| compound | space group | method | formation energy [eV/atom] |
|---|---|---|---|
| Lu5MgSc5SiO18 | Cm | r2SCAN0 | -3.69 |
| hexagonal AlHf4N3 | No. 194 | DFT-r2SCAN | -1.54 |
| hexagonal Ti2AuO | No. 194 | DFT-r2SCAN | -1.48 |
| 1T-PdSe2 | - | r2SCAN+rVV10 | -0.32 |
| orthorhombic CsRbSm2S4 | No. 51 | DFT-r2SCAN | -2.13 |
| Sb2O3(SO4)2 | R32 | r2SCAN+rVV10 | -1.38 |
| orthorhombic BaCaSmAgO5 | No. 26 | DFT-r2SCAN | -2.48 |
| rhombohedral Mg2HfTiO6 | No. 146 | r2SCAN+U | -3.37 |